When a loss peak (mostly the O-H stretch of OH bonded to two Al; the higher in wavenumber of 2 such) in the infrared difference spectrum (after less before, reacting groups only, field normal to the surface, 20 cm-1 line width) of the step O-H* + HfI4 → O-HfI3* + HI on hydroxylated α-Al2O3(0001) surface with 15.3 bridging OH groups per nm² (cell area 1.4 nm²) is calculated with r2SCAN+rVV10 (remark: not checked against measurements; the product may have lower forms), the decrease in IR intensity per cell (single-line equivalent, matched by peak height) is 37 km/mol.

When randomly placed Si vacancies in TiSi2 [Cmcm] (12.1 per 100 lattice sites, or 18% of the Si sites, atoms at rest, averaged over directions) is calculated with PBEsol + Kubo-Greenwood (remark: not checked against measurements), the residual resistivity ρ0 is 167 μΩ-cm and the residual resistivity per unit defect concentration is 14 μΩ cm per % of sites.

When the reaction Ni(CO)2* → Ni(CO)* + CO* on Ni-terminated δ-Ni2Si(100) (axes b < a < c) is calculated with RPBE//rev-vdW-DF2 (remark: this method puts whole depositions too far uphill), the reaction energy E_rxn, non-interacting separate adsorbates is -0.48 eV.

When an O atom (bonded to 3 In and 1 Zn; 2.76 Å from the defect) at an O vacancy (charge 0; the missing O was bonded to 2 In and 2 Zn; nearest metals In at 1.7 Å, Zn at 2.3 Å, In at 2.5 Å, Zn at 2.6 Å and Zn at 3.1 Å) in amorphous In-Zn oxide (In:Zn = 1:3) is calculated with HSE06 on r2SCAN geometries (remark: such values missed their lab check; a learned potential made the glass; it may ionize in a larger cell; includes a lasting rearrangement of the glass), the C_Q (e²qQ/h) of ¹⁷O is 2.35 MHz.

When Si on Ga's site next to interstitial F in InGaZnO4 [P2/m] (Ga and Zn ordered in rows, charge +1, spin 1/2, about C1 symmetry, nucleus: Ga with 5 O at 1.87 to 2.13 Å, 3.58 Å from the atom with the most spin) is calculated with DD-PBE0 on HSE06 geometries (remark: a lower, rearranged state exists), the ⁶⁹Ga quadrupolar coupling constant CQ is 7.17 MHz and the atomic spin population (Voronoi partitioning) is 0.002 electrons.

When a suspended 1.68 nm diameter [111]-oriented nanowire of Al-Sc compound Al3Sc [Pm-3m] (92 atoms per unit cell, composition Al69Sc23) is calculated with RPBE on rescaled r2SCAN geometries, the Fermi-level DOS per atom is 0.497 states/(eV atom).

When an O vacancy near the interface of SiO2 on the polar faces of GaN (5.8 Å into the amorphous SiO2 from interface 1, the Ga face, (0001), of GaN against SiO2, at a site bonded to 2 Si) is calculated with HSE (remark: one site in one model; not converged with the cell's size; this method missed its lab check; includes rebonding), the mass-weighted distortion ΔQ (+2/0) is 29.1 amu^½ Å.

We ran r²SCAN on an O atom (bonded to 2 In and 2 Ga at 2.01 to 2.18 Å) in amorphous In-Ga oxide (In:Ga = 1:1) (defect-free, quenched sample 1) (remark: such values missed their lab check; a learned potential made the glass; the sign means little, as η is near 1) and found that its C_Q (e²qQ/h) of ¹⁷O is 2.65 MHz and its η (EFG) is 0.98.

We ran r2SCAN + a Boltzmann size-effect model on yttrium nickel silicide (YNi4Si) [Cmmm] (upper face (101), I along [10-1], single grain, diffuse surfaces (p = 0), lattice parameters with a less than b) (remark: not checked against measurements; its bulk resistivity comes from a calculation that missed its lab check) and found that its resistivity of a 5 nm wide square wire at 295 K is 45.6 μΩ-cm, its resistivity of a 10 nm wide square wire at 295 K is 31.4 μΩ-cm and its resistivity of a 20 nm wide square wire at 295 K is 24.2 μΩ-cm.

When the band of the wag of SiH2 bonded to Cl and Si (one mode per cell) at the reacting site after the step SiH2Cl2(g) → SiH2Cl* + Cl* (at two bonded surface atoms (bare Si and bare Si)) on otherwise H-covered Si(110) (1.3 nm² cell) is calculated with rev-vdW-DF2 (remark: the product may have lower forms), the harmonic vibrational wavenumber ν̃ is 780 cm-1.

When an O atom (bonded to 1 In and 2 Zn; to 1 In, 1 Ga and 2 Zn without the defect; 2.02 Å from the defect) at an O vacancy (charge +2; the missing O was bonded to 3 In and 1 Zn; nearest metals In at 2.1 Å, Zn at 2.1 Å, In at 2.3 Å, In at 2.7 Å and In at 3.3 Å) in In-Ga-Zn oxide (amorphous, 2:1:2 metal atomic ratio) is calculated with HSE06 on r2SCAN geometries (remark: such values missed their lab check; a learned potential made the glass), the C_Q (e²qQ/h) of ¹⁷O is 5.95 MHz.

We ran HSE06 on r2SCAN geometries on a Ga atom (bonded to 4 O; 3.91 Å from the defect) at interstitial H (charge -1; as H on metal; nearest metals In at 1.9 Å, In at 1.9 Å, Ga at 2.7 Å, Ga at 2.8 Å and Ga at 3.3 Å) in a-In-Ga-O (cation ratio In:Ga = 1:2) (remark: such values missed their lab check; a learned potential made the glass; usually not the lowest form at this charge) and found that its ⁷¹Ga C_Q is 14.1 MHz.

We ran r²SCAN on an H atom (neighbours Zn at 1.67 Å (which has 3 O), Zn at 1.71 Å (3 O); nearest O at 2.94 and 2.95 Å) at an O vacancy holding two H (charge 0; as two H on metals; the missing O was bonded to 1 Ga and 2 Zn; nearest metals Zn at 1.8 Å, Zn at 1.9 Å, Ga at 2.4 Å, Zn at 3.3 Å and Ga at 3.3 Å) in amorphous In-Ga-Zn oxide (In:Ga:Zn = 1:1:4) (remark: such values missed their lab check, which had only other elements; a learned potential made the glass) and found that its ²H QCC (C_Q) is 0.058 MHz and its η (EFG) is 0.42.

We ran transition-state theory on PBE0-D3(BJ) on the gas-phase reaction Ru(MeCp)(dmpd) + NH3 → Ru(MeCp)(NH2) + Hdmpd (dmpd: 2,4-dimethylpentadienyl) (remark: not checked against measurements; the saddle lies below the separated products; the barrier from the reactants' complex may be much higher) and found that its log10(k_obs/s⁻¹) under pseudo-first-order conditions, 100 Pa co-reactant, 200 °C is -13.3, its log10(k_obs/s⁻¹) under pseudo-first-order conditions, 100 Pa co-reactant, 300 °C is -9.2 and its log10(k_obs/s⁻¹) under pseudo-first-order conditions, 100 Pa co-reactant, 400 °C is -6.4.

When a single Pt adatom on Pt(111) (unreacted with the surface) is calculated with r2SCAN+rVV10 (remark: this method missed its lab check; the program warned about an electronic state), the energy required to remove the adatom from the surface to vacuum as a free atom is 4.84 eV.

When the gas-phase reaction RuO4 + Si(OOH)(OSiH3)3 → RuO3(OOSi(OSiH3)3)(OH) (second reactant: a molecular model of a hydroperoxide; surface modeled: silica) is calculated with r2SCAN-D4//ωB97X-D3(BJ) (remark: not checked against measurements; a species has a lower, rearranged form), the ΔH_rxn at 298 K is 38.2 kJ mol⁻¹.

When an ordered monolayer of the sulfonic acid C12H26O3S (R-SO3H → RSO3* + ½ H2, R = dodecyl) on clean copper (111) surface is calculated with r2SCAN+rVV10 on rev-vdW-DF2 geometries (remark: this kind of calculation missed its lab check), the optimal packing density among 3.64, 4.55 and 5.21 (lowest energy per molecule) is 4.55 molecules/nm².

When an isolated neutral B–Pb atom pair (best candidate found for the electronic ground state) is calculated with scalar-relativistic r2SCAN, the HOMO energy at 0.2 Å is -2.31 eV, the HOMO energy at 0.25 Å is -2.40 eV, the HOMO energy at 0.3 Å is -2.89 eV, the HOMO energy at 0.35 Å is -3.67 eV, the HOMO energy at 0.4 Å is -4.17 eV and the HOMO energy at 0.45 Å is -4.99 eV.

We ran r2SCAN ΔSCF on r2SCAN+rVV10 geometries on a C atom (bonded to 3 H and O) of intact adsorbed MeOH on bare Si0.5Ge0.5(100), with buckled dimers (p(2×2)) (coverage 0.82 per nm²) (remark: one random arrangement of the alloy; less sure, as electrons probably drifted into a level that the hole pulls down) and found that its C 1s XPS binding energy referred to the vacuum level of the surface before adsorption and calibrated to a single measured peak is 292.08 eV.

When an O atom (bonded to 1 In, 1 Ga and 2 Zn; 3.78 Å from the defect) at interstitial H (charge -1; as a hydroxyl; nearest metals Ga at 2.4 Å, Zn at 2.6 Å, In at 2.8 Å, In at 2.9 Å and Ga at 3.2 Å) in In-Ga-Zn oxide (amorphous, 1:4:1 metal atomic ratio) is calculated with LAK on r2SCAN geometries (remark: such values missed their lab check; a learned potential made the glass; metals trap two of the electrons, and in HSE06 such forms are almost never as stable as charge +1), the C_Q (e²qQ/h) of ¹⁷O is -1.35 MHz.

We ran rev-vdW-DF2 on the reaction Mo((CH3)3CN)2(N(CH3)2)(NH2)* → Mo((CH3)3CN)2(HN(CH3)2)(NH)* on Mo/N-terminated β-Mo2N(001) (remark: this method missed its lab check) and found that its activation energy from the adsorbed reactant is 2.05 eV.

We ran scalar-relativistic r2SCAN on an isolated neutral Sn–Ir atom pair (spin-polarized (unrestricted), lowest state found) (remark: spin-contaminated, so the true ground state's may differ) and found that its net number of unpaired electrons at 0.45 Å is 1 and its net number of unpaired electrons at 0.5 Å is 1.

We ran RPBE//rev-vdW-DF2 on Ni/Si-terminated NiSi(111) with adsorbed CH3CCHCCH (remark: the same calculation in rev-vdW-DF2 missed its lab check) and found that its formation energy referenced to gas-phase CH4 and H2 is 6.07 eV.

When an Al dopant on a Ti site in rutile TiO2 (charge 0, spin 1/2, about C1 symmetry, nucleus: O with 2 Ti at 1.92 to 1.94 Å and 1 Al at 1.94 Å, 2.7 Å from the atom with the most spin) is calculated with HSE, the oxygen-17 hyperfine interaction tensor eigenvalue closest to zero is -1.52 MHz, the ¹⁷O principal hyperfine coupling constant (middle by magnitude) is -1.69 MHz, the ¹⁷O HFC principal value Aii (greatest in magnitude) is -14.0 MHz and the core spin-polarisation contribution to A_iso(¹⁷O) is 3.27 MHz.

We ran GGA-PBEsol on Si randomly substituted for Ta in tantalum nitride (TaN) [P-6m2] (11.8 defects per 100 lattice sites, i.e. 24% of the Ta sublattice) (remark: many defects may have changed form on relaxing) and found that its d_min(Si–Si) is 2.16 angstrom, its d_min(Si–Ta) is 2.39 angstrom, its d_min(Si–N) is 1.71 angstrom, its d_min(Ta–Ta) is 2.73 angstrom, its d_min(Ta–N) is 1.97 angstrom and its d_min(N–N) is 2.30 angstrom.

When an O atom (bonded to 1 Ga and 3 Zn; 3.49 Å from the defect) at interstitial H (charge -1; as a hydroxyl; nearest metals Zn at 2.2 Å, In at 2.5 Å, In at 2.7 Å, Ga at 3.3 Å and Ga at 3.3 Å) in amorphous In-Ga-Zn oxide (In:Ga:Zn = 3:1:2) is calculated with r²SCAN (remark: such values missed their lab check; a learned potential made the glass; the structure isn't a minimum in HSE06; it may ionize in a larger cell; metals trap two of the electrons, and in HSE06 such forms are almost never as stable as charge +1; includes a lasting rearrangement of the glass), the C_Q (e²qQ/h) of ¹⁷O is 3.38 MHz and the η (EFG) is 0.68.

When the gas-phase dissociation Si(NEt2)(OMe)2 → Si(NEt2)(OMe) + OCH3 is calculated with B2GP-PLYP-D3(BJ)//ωB97X-D3(BJ) (remark: not checked against measurements), the bond dissociation energy (BDE) at 0 K is 2.78 eV.

When vacancy-mediated Sn diffusion on the Al sublattice in aluminum nitride (AlN) (path: the lowest for long-range travel within one plane, charge -2) is calculated with GGA-PBEsol (remark: a rival form or path lies close; not checked against measurements), the ΔP_min, lowest principal value of the transition-state elastic dipole tensor less the orientational average of the ground-state one (P > 0 for expansion) is -10.9 eV, the middle principal value of the elastic dipole difference between the transition state and the orientational average of the ground state, positive for expansion is 1.5 eV and the highest principal value of the activation elastic dipole tensor (saddle point minus orientation-averaged ground state, positive for expansion) is 8.1 eV.

When Zr2Si [I4/mcm] (r2SCAN structure) is calculated with HSE06 + Boltzmann transport with a constant mean free path (remark: the same calculation in r2SCAN missed its lab check; so anisotropic that a polycrystal's value can lie far from the mean), the single-band carrier concentration at 295 K from the absolute value of the mean RH is 1.86 ×10²² cm⁻³ and the μH/λ at 295 K (mean free path λ in nm) is 1.66 cm² V⁻¹ s⁻¹.

When the reaction O-H* + HfCp2Cl2 → O-Hf(C5H5)Cl2* + CpH (HfCp2Cl2 = dichlorobis(cyclopentadienyl)hafnium) at a full inhibitor layer of acetic acid (bound by AcOH + OH* → C2H3O2* + H2O; 3.4 per nm²), less one molecule per cell, on amorphous SiO2 with 4.1 OH per nm² (1.45 nm² cell, gas at 10 Pa) is calculated with transition-state theory on HSE06-D3(BJ)//r2SCAN+rVV10 (remark: not checked against measurements; one patch of a glass that a learned potential made; the slab has a lower form; with estimated vibrations), the log10 of the rate constant from the adsorbed state in s⁻¹ at 250 °C is -7.0.

When an isolated pair of neutral He and Pb atoms (lowest electronic state found) is calculated with scalar-relativistic r2SCAN, the HOMO energy at 0.8 Å is -5.47 eV, the HOMO energy at 0.9 Å is -5.17 eV, the HOMO energy at 1 Å is -4.92 eV, the HOMO energy at 1.1 Å is -4.73 eV, the HOMO energy at 1.2 Å is -4.59 eV and the HOMO energy at 1.3 Å is -4.47 eV.

When the gas-phase dissociative electron attachment e⁻ + tBuNHNH2 → (CH3)2CNHNH2 + CH3⁻ (parent molecule: tert-butylhydrazine) is calculated with PBE0-D3(BJ)//ωB97X-D3(BJ) (remark: not checked against measurements), the thermochemical threshold Eth(0 K) is 3.31 eV.